Simulation summary

formula  symmetry  system  method  remark  result
tetragonal SrBiNO₂  I4/mcm  -  DFT-r2SCAN  doubtful  electronic density of states near the Fermi level (within about 0.4 eV) 0.293 states/eV per atom
HgSe2  Pa-3  -  DFT (LDA)  -  electronic density of states near the Fermi level (within about 0.4 eV) 0.277 states/eV per atom
orthorhombic Ba₂LaCu₃O₇  Pmmm  -  BLYP  -  electronic density of states near the Fermi level (within about 0.4 eV) 0.470 states/eV per atom
NbRu4MoC6  P-6m2  +3% uniaxial strain along [0001]  DFT-PBEsol  -  electronic density of states near the Fermi level (within about 0.4 eV) 0.529 states/eV per atom; strain-induced change in total energy 17.65 meV/atom; applied uniaxial stress (σ > 0 for tension) 18.83 GPa
Ni5Cu3In4  P3m1  -  DFT-PBEsol  -  electronic density of states near the Fermi level (within about 0.4 eV) 0.543 states/eV per atom
monoclinic TiV₃O₈  C2/m  +0.75% shear deformation between [100] and [010]  MS2  -  electronic density of states near the Fermi level (within about 0.4 eV) 0.234 states/eV per atom; spin polarization near the Fermi level 98.67 %; largest atomic spin magnetic moment 0.994 Bohr magnetons
monoclinic Ti₂SeTe₃  P2₁/m  -  DFT-r2SCAN  -  electronic density of states near the Fermi level (within about 0.4 eV) 0.425 states/eV per atom
TaNbS5  P2/m  -  DFT-PBEsol  -  electronic density of states near the Fermi level (within about 0.4 eV) 0.561 states/eV per atom
rhombohedral Ge₃Ga₂Te₆  R3m  -  rVV10  -  electronic density of states near the Fermi level (within about 0.4 eV) 0.318 states/eV per atom
trigonal Hf₄S₂Se₃Te₃  P3m1  -1% strain applied along the [11̄00] axis  DFT (LDA)  -  electronic density of states near the Fermi level (within about 0.4 eV) 0.217 states/eV per atom
Ba3Mg2Hf3Bi10  Amm2  -  r2SCAN+rVV10  -  electronic density of states near the Fermi level (within about 0.4 eV) 0.562 states/eV per atom
trigonal Fe₅CoTe₆  P3̄m1  -  DFT-PBE  -  electronic density of states near the Fermi level (within about 0.4 eV) 1.002 states/eV per atom; spin polarization near the Fermi level -33.57 %; largest atomic spin magnetic moment 1.870 Bohr magnetons
La5Pb3  P63/mcm  -  SCAN  -  electronic density of states near the Fermi level (within about 0.4 eV) 0.901 states/eV per atom
monoclinic SnGe  P2  -  LAK  -  electronic density of states near the Fermi level (within about 0.4 eV) 0.364 states/eV per atom
TiVO4  Pc  +3.38% shear strain between [001] and [010]  DFT-r2SCAN  -  electronic density of states near the Fermi level (within about 0.4 eV) 0.291 states/eV per atom; spin polarization near the Fermi level 99.46 %; largest atomic spin magnetic moment 1.093 Bohr magnetons
monoclinic CoPtNi₆Si₄  Pm  +1.6% strain along [010], no Poisson relaxation  DFT-PBE  -  electronic density of states near the Fermi level (within about 0.4 eV) 0.461 states/eV per atom; strain-induced change in total energy 2.806 meV/atom; applied uniaxial stress (σ > 0 for tension) 4.928 GPa
monoclinic FeCoB₂  P2₁/m  -  DFT-r2SCAN  -  electronic density of states near the Fermi level (within about 0.4 eV) 0.533 states/eV per atom; spin polarization near the Fermi level -40.53 %; largest atomic spin magnetic moment 1.630 Bohr magnetons
triclinic Ta₂NbWS₈  P1̄  -  DFT-PBE  doubtful: it relaxed to a cell whose proportions differ from the given one's by over 8%  electronic density of states near the Fermi level (within about 0.4 eV) 0.547 states/eV per atom
α-Co₂Si  -  spin-restricted  r2SCAN+rVV10  -  electronic density of states near the Fermi level (within about 0.4 eV) 0.907 states/eV per atom
orthorhombic Nb₂WMoS₈  Pmm2  -  PBE+D3(BJ)  -  electronic density of states near the Fermi level (within about 0.4 eV) 0.438 states/eV per atom; polycrystalline shear modulus in the Voigt-Reuss-Hill approximation 35.00 GPa; modulus of elasticity (Hill average) 87.38 GPa; Poisson's ratio (Hill) 0.248
CoNiGeSi  Pm  +2% biaxial strain in the (001) plane, other dimensions held  DFT-PBE  -  electronic density of states near the Fermi level (within about 0.4 eV) 0.469 states/eV per atom; strain-induced change in total energy 11.69 meV/atom; mean in-plane stress (negative in compression) 6.804 GPa
monoclinic InGaSeTe  Cm  -  TPSS  -  electronic density of states near the Fermi level (within about 0.4 eV) 0.402 states/eV per atom
tetragonal Pb₃ZrNb₂O₉  P4mm  +1.6% strain applied along the [001] axis  RPBE  -  electronic density of states near the Fermi level (within about 0.4 eV) 0.288 states/eV per atom
orthorhombic SnO₂  Pbcn  in the PbO₂ lattice  DFT-PBEsol  doubtful  electronic density of states near the Fermi level (within about 0.4 eV) 0.034 states/eV per atom